Calculated properties

When SrNi12Si6 (space group R-3m) is calculated with r²SCAN, the volume is 13 Å³/atom.